{"compound": "Fe3PtNi4", "space_group": "Cmmm", "method": "MACE-MPA-0 (machine-learned potential)", "Debye temperature from elastic wave velocities [K]": 411.8}
{"compound": "La4Cs4SeS3Te4", "space_group": "No. 160", "method": "PET-OMAD-S (machine-learned potential)", "Debye temperature from elastic wave velocities [K]": 171.2}
{"compound": "BSiGeP", "space_group": "No. 81", "method": "PET-OMat-S (machine-learned potential)", "Debye temperature from elastic wave velocities [K]": 616.3}
{"compound": "CoAu3Cu2Sn6", "space_group": "No. 12", "method": "DFT-PBEsol", "Debye temperature from elastic wave velocities [K]": 231.2}
{"compound": "ZrFeP", "space_group": "No. 62", "method": "DFT-PBEsol", "Debye temperature from elastic wave velocities [K]": 589.1}
{"compound": "Sc4Te3Se", "space_group": "No. 221", "method": "PET-OMat-S (machine-learned potential)", "Debye temperature from elastic wave velocities [K]": 240.0}
{"compound": "NbV2W3Mo6", "space_group": "No. 65", "method": "DFT-PBEsol", "Debye temperature from elastic wave velocities [K]": 420.5}
{"compound": "MgHgGePbP4", "space_group": "No. 82", "method": "DFT (r2SCAN)", "Debye temperature from elastic wave velocities [K]": 275.3}
{"compound": "Al3B2P5", "space_group": "No. 44", "method": "MACE-MPA-0 (machine-learned potential)", "Debye temperature from elastic wave velocities [K]": 544.1}
{"compound": "Y2BiTe", "space_group": "R-3m", "method": "DFT-PBEsol", "Debye temperature from elastic wave velocities [K]": 229.8}
{"compound": "Cs2SrSn2Se4", "space_group": "C2/m", "method": "DFT-PBEsol", "Debye temperature from elastic wave velocities [K]": 149.6}
{"compound": "Sc5PS4", "space_group": "No. 71", "method": "DFT-PBEsol", "Debye temperature from elastic wave velocities [K]": 524.0}